DFT results

crystal & symmetry & case & functional & remark & result \\
\hline
KMnVF6 & P312 & (11-20) surface, 10.9 Å film & WC & - & ionization potential (IP) 4.37 eV \\
trigonal thorium copper phosphide ThCu$_2$P$_2$ & P$\bar{3}$m1, No. 164 & - & DFT-r2SCAN & - & calculated E$_{gap}$ 0.24 eV \\
Sn2Si5C6Ge & R3m & N substituting for C (site 4 of 6), 1 in 18 & DFT-r2SCAN & - & lattice parameter along the a axis 3.302 angstrom; lattice parameter c 58.40 angstrom; mean dopant–neighbour distance over the 4 closest atoms 2.072 angstrom; relative change in mean atomic volume -0.106 % \\
Ga2Al2P3As & Cmm2 & neutral Al-on-As antisite, 32-atom cell, from the pure elements & DFT-HSE06 & doubtful: it includes the strain energy of another functional's geometry & formation energy 3.98 eV \\
tetragonal Hf-Ti-Pd compound Hf$_3$TiPd$_2$ & P4mm, No. 99 & - & DFT-r2SCAN & - & V/N 18.5 Å³ per atom \\
hexagonal tungsten molybdenum telluride WMoTe$_4$ & P$\bar{6}$m2, No. 187 & Se$_\text{Te}$ center (next to 3 Mo), 1 in 16 & r2SCAN+rVV10 & - & substitution energy E$_{sub}$ -0.58 eV \\
monoclinic cesium nickel oxide Cs$_4$NiO$_4$ & C2/m, No. 12 & - & DFT-PBEsol & - & density of states within about 0.4 eV of the Fermi energy 0.643 states/eV per atom; degree of spin polarisation around E$_F$ -80.99 %; maximum atom-resolved spin moment 0.865 μB \\
monoclinic Rb$_2$H$_2$Te & C2/c, No. 15 & (010) surface, 8.9 Å film & DFT (LDA) & doubtful: it includes the strain energy of another functional's geometry & surface formation energy 0.25 J m⁻² \\
rhombohedral Nb-Mo-Co-Cu compound Nb$_3$Mo$_3$CoCu & R3, No. 146 & Ru$_\text{Cu}$ center, 1 in 4 & DFT-r2SCAN & - & density of states within about 0.4 eV of the Fermi energy 0.896 states/eV per atom; degree of spin polarisation around E$_F$ 8.96 %; net spin magnetic moment per cell 7.66 μB; maximum atom-resolved spin moment 1.569 μB \\
BaTl2O2 & R-3m & - & rev-vdW-DF2 & doubtful: it relaxed to a cell whose proportions differ from the given one's by over 8% & K$_0$ 34 GPa \\
orthorhombic Cs$_2$GeAs$_2$ & Ibam, No. 72 & neutral V$_\text{Cs}$ center, 30-atom cell, from the pure elements & r2SCAN+rVV10 & doubtful: it includes the strain energy of another functional's geometry & formation energy 2.38 eV \\
rhombohedral Pt-Pd-Ni compound PtPd$_2$Ni$_4$ & R3m, No. 160 & Cu$_\text{Ni}$ center (next to 6 Ni, 3 Pd and 3 Pt), 25% Cu & TM & - & density of states within about 0.4 eV of the Fermi energy 1.083 states/eV per atom; degree of spin polarisation around E$_F$ -58.55 %; net spin magnetic moment per cell 2.897 μB; maximum atom-resolved spin moment 0.858 μB \\
rhombohedral Ti-Rh compound Ti$_4$Rh$_3$ & R$\bar{3}$, No. 148 & neutral V$_\text{Ti}$ center (next to 8 Ti), 28-atom cell & DFT-r2SCAN & - & mean radial displacement of the defect's first coordination shell (positive outward) -0.067 angstrom; maximum atomic displacement in the host lattice 0.071 angstrom \\
monoclinic Cr-Fe-Pd compound CrFe$_2$Pd$_8$ & C2/m, No. 12 & - & DFT-r2SCAN & not the ground state & formation energy -0.13 eV/atom \\
monoclinic MgLi$_2$SiSe$_2$S$_2$ & C2, No. 5 & - & DFT (LDA) & - & CBM effective mass 0.30 m0 \\
trigonal InGeTe$_3$ & P$\bar{3}$1m, No. 162 & - & HSE06+D3(BJ) & - & calculated smallest valence-to-conduction band gap at the same k-point 1.331 eV \\